| Crystal | Space group | Method | Remark | E_f [eV/atom] |
|---|---|---|---|---|
| Ge2TiCl8 | C2/m | r2SCAN+rVV10 | - | -1.34 |
| strontium hafnium palladium arsenide (SrHfPdAs2) | I-4m2 | r2SCAN | - | -1.10 |
| ordered ScP0.8As0.2 | Immm | r2SCAN | - | -1.69 |
| intermetallic AlHfPd2 | P4/mmm | MACE-MPA-0 (machine-learned potential) | - | -0.76 |
| ZnCd2Al3Bi3Te3 | Cm | r2SCAN+D3(BJ)-ATM | - | -0.25 |
| ordered In0.5Ga0.5SbO4 | P-1 | optB86b-vdW | doubtful: it includes the strain energy of another functional's geometry | -1.73 |
| barium lead telluride (BaPbTe2) | R-3m | PBEsol | - | -1.04 |
| SrAg2GeS2Se2 | C2 | PET-OMat-S (machine-learned potential) | - | -0.71 |